Simulation summary

1. rhombohedral BaLi₄Sb₂ (space group R3̄m): DFT-PBEsol (remark: doubtful) static k value 18.7
2. Ag5Sn (space group C2): DFT-HSE06 calculated band-gap energy 0.00 eV